First-principles data

W$_{3}$MoS$_{3}$Se$_{5}$ (P3m1, trigonal), at 4.5 GPa
functional: GFN1-xTB (tight binding)
remark: without LO-TO splitting
highest zone-center phonon frequency: 430 cm⁻¹

hexagonal close-packed rhodium
functional: PET-OMAD-S (machine-learned potential)
remark: without LO-TO splitting
highest zone-center phonon frequency: 244 cm⁻¹

HgPtCl$_{6}$ (C2/m, monoclinic), -1.5% uniaxial strain along [001]
functional: HSE06+D3
remark: without LO-TO splitting
highest zone-center phonon frequency: 348 cm⁻¹

BeZn3Hg2S5Se (Cm)
functional: PBEsol
remark: without LO-TO splitting
highest zone-center phonon frequency: 501 cm⁻¹

Ti$_{3}$Si (Pm$\bar{3}$n, cubic), on the lattice of V3Si
functional: HISS
remark: without LO-TO splitting
highest zone-center phonon frequency: 406 cm⁻¹

LiRu$_{2}$Si (Fm$\bar{3}$m, cubic), on the lattice of LiCo2Si
functional: PBEsol
remark: without LO-TO splitting
highest zone-center phonon frequency: 652 cm⁻¹

LaCu$_{2}$InO$_{4}$ (P$\bar{3}$m1, trigonal)
functional: HSE06
remark: without LO-TO splitting
highest zone-center phonon frequency: 709 cm⁻¹

Mg$_{2}$HfTiO$_{6}$ (R3, rhombohedral)
functional: r²SCAN
remark: without LO-TO splitting
highest zone-center phonon frequency: 773 cm⁻¹

FrBa2F5 (I4/mmm)
functional: PET-MAD-S 1.6 (machine-learned potential)
remark: without LO-TO splitting
highest zone-center phonon frequency: 300 cm⁻¹

FeCo2PdN (P4/mmm), +3.38% shear strain between [110] and [001]
functional: MACE-MPA-0 (machine-learned potential)
remark: without LO-TO splitting
highest zone-center phonon frequency: 421 cm⁻¹

In$_{3}$Ga$_{2}$As$_{2}$Bi$_{3}$ (R3m, rhombohedral), on the lattice of In3Ga2As2Sb3
functional: PBEsol
remark: without LO-TO splitting
highest zone-center phonon frequency: 247 cm⁻¹

titanium nitride (P$\bar{6}$m2, hexagonal)
functional: PBEsol
remark: without LO-TO splitting
highest zone-center phonon frequency: 522 cm⁻¹